First-principles data

A-type dysprosium oxide, Dy interstitial by the study of a defect in DD-RSH-CAM (with r²SCAN's lattice and size correction) (remark: 4f levels left out) => depth of the defect donor level below the conduction band edge (DD-RSH-CAM functional) 0.94 eV, defect acceptor ionization energy EA − EV from DD-RSH-CAM 6.46 eV, distance of the deepest charge transition level from the closer band edge, calculated with DD-RSH-CAM 1.79 eV
ordered Mg0.75Zn0.25O (Cm), interstitial C atom by the study of a defect in DD-RSH-CAM (with r²SCAN's lattice and size correction) => depth of the defect donor level below the conduction band edge (DD-RSH-CAM functional) 2.05 eV, defect acceptor ionization energy EA − EV from DD-RSH-CAM 6.03 eV, distance of the deepest charge transition level from the closer band edge, calculated with DD-RSH-CAM 2.95 eV
2H-silicon carbide (P6_3mc), interstitial Pd atom by the study of a defect in DD-RSH-CAM (with r²SCAN's lattice and size correction) => depth of the defect donor level below the conduction band edge (DD-RSH-CAM functional) 2.31 eV, defect acceptor ionization energy EA − EV from DD-RSH-CAM 3.02 eV, distance of the deepest charge transition level from the closer band edge, calculated with DD-RSH-CAM 1.13 eV
AgGa2AsSe2 (I-4m2), Se interstitial by the study of a defect in DD-RSH-CAM (with r²SCAN+rVV10's lattice and size correction) => depth of the defect donor level below the conduction band edge (DD-RSH-CAM functional) 1.09 eV, distance of the deepest charge transition level from the closer band edge, calculated with DD-RSH-CAM 0.06 eV
SnGe2O6 (C2/c), O-on-Sn antisite defect by the study of a defect in DD-RSH-CAM (with r²SCAN's lattice and size correction) => depth of the defect donor level below the conduction band edge (DD-RSH-CAM functional) 3.37 eV, defect acceptor ionization energy EA − EV from DD-RSH-CAM 3.29 eV, distance of the deepest charge transition level from the closer band edge, calculated with DD-RSH-CAM 3.29 eV
β-Ga2O3 (C2/m), Ca on Ga's site by the study of a defect in DD-RSH-CAM (with r²SCAN's lattice and size correction) => depth of the defect donor level below the conduction band edge (DD-RSH-CAM functional) 4.51 eV, defect acceptor ionization energy EA − EV from DD-RSH-CAM 1.96 eV, distance of the deepest charge transition level from the closer band edge, calculated with DD-RSH-CAM 1.96 eV
B-tantalum pentoxide, Li substituting for Ta by the study of a defect in DD-RSH-CAM (with r²SCAN's lattice and size correction) => depth of the defect donor level below the conduction band edge (DD-RSH-CAM functional) 3.47 eV, defect acceptor ionization energy EA − EV from DD-RSH-CAM 2.23 eV, distance of the deepest charge transition level from the closer band edge, calculated with DD-RSH-CAM 2.70 eV
Al4SnO7 (Pmn2_1), interstitial Co atom by the study of a defect in DD-RSH-CAM (with r²SCAN's lattice and size correction) => depth of the defect donor level below the conduction band edge (DD-RSH-CAM functional) 0.74 eV, distance of the deepest charge transition level from the closer band edge, calculated with DD-RSH-CAM 3.02 eV
Ag2GeTe2S (Cmc2_1), interstitial H atom by the study of a defect in DD-RSH-CAM (with r²SCAN+rVV10's lattice and size correction) => depth of the defect donor level below the conduction band edge (DD-RSH-CAM functional) 0.63 eV, defect acceptor ionization energy EA − EV from DD-RSH-CAM 0.27 eV, distance of the deepest charge transition level from the closer band edge, calculated with DD-RSH-CAM 0.27 eV, H⁺ interstitial formation energy for EF at the top of the valence band (DD-RSH-CAM, chemical potential set by H2 gas) 1.13 eV
MgCdSi2As4 (I-4), interstitial Co atom by the study of a defect in DD-RSH-CAM (with r²SCAN's lattice and size correction) => depth of the defect donor level below the conduction band edge (DD-RSH-CAM functional) 0.03 eV, distance of the deepest charge transition level from the closer band edge, calculated with DD-RSH-CAM 0.79 eV
beta-indium monoselenide, Ga substituting for Se by the study of a defect in DD-RSH-CAM (with r²SCAN+rVV10's lattice and size correction) => depth of the defect donor level below the conduction band edge (DD-RSH-CAM functional) 0.43 eV, defect acceptor ionization energy EA − EV from DD-RSH-CAM 1.39 eV, distance of the deepest charge transition level from the closer band edge, calculated with DD-RSH-CAM 0.43 eV
MgAl2Se2S2 (R-3m), Na substituting for Al by the study of a defect in DD-RSH-CAM (with r²SCAN+rVV10's lattice and size correction) => depth of the defect donor level below the conduction band edge (DD-RSH-CAM functional) 2.75 eV, defect acceptor ionization energy EA − EV from DD-RSH-CAM 1.75 eV, distance of the deepest charge transition level from the closer band edge, calculated with DD-RSH-CAM 1.75 eV
zinc-blende GaAs (F-43m), interstitial Zn by the study of a defect in DD-RSH-CAM (with r²SCAN's lattice and size correction) => depth of the defect donor level below the conduction band edge (DD-RSH-CAM functional) 0.12 eV, distance of the deepest charge transition level from the closer band edge, calculated with DD-RSH-CAM 0.43 eV